Simulation summary

- hydroxylated bixbyite Y2O3(111) (3.1 bridging OH nm⁻²), reaction O-H* + YCp3 → O-Y(C5H5)2* + CpH (first ligand exchange), A = 1.94 nm² per surface cell: r2SCAN+rVV10 transition-state interatomic distance of the H–C bond made in the reaction 1.27 Å, transition-state interatomic distance of the Y–O bond made in the reaction 3.52 Å, transition-state interatomic distance of the O–H bond broken in the reaction 1.42 Å, TS bond length r(Y–C), shortest of 5 bonds broken in the reaction 3.02 Å, length of the longest of 5 scissile Y–C bonds in the TS geometry 4.40 Å, lower bound on the imaginary frequency of the transition state 689 cm⁻¹
- Si(100)-(2×1):H (one H per dimer atom), reaction Si-H* + BMe3 → Si-BMe2* + CH4 (ligand exchange on a hydrogen-ended surface), in-plane supercell area of 1.18 nm²: r2SCAN+rVV10 TS bond length of the new H-C bond 1.43 Å, TS bond length of the new B-Si bond 2.18 Å, saddle-point distance R(Si···H) of the bond broken in the reaction 1.90 Å, saddle-point distance R(B···C) of the bond broken in the reaction 1.81 Å, lower bound on the imaginary frequency of the transition state 890 cm⁻¹
- (010)-oriented β-Ga2O3 with a hydroxylated surface, 5.8 terminal and 5.8 bridge-bonded OH per nm², reaction O-SnMe3* + H2O → O-SnMe2(OH)* + CH4 (co-reactant's ligand exchange; following O-H* + SnMe4 → O-SnMe3* + CH4; the grafted Sn is bonded to one O of the surface), A = 1.37 nm² per surface cell: r2SCAN+rVV10 transition-state interatomic distance of the H–C bond made in the reaction 1.29 Å, transition-state interatomic distance of the Sn–O bond made in the reaction 2.95 Å, transition-state interatomic distance of the O–H bond broken in the reaction 1.39 Å, transition-state interatomic distance of the Sn–C bond broken in the reaction 2.37 Å, lower bound on the imaginary frequency of the transition state 842 cm⁻¹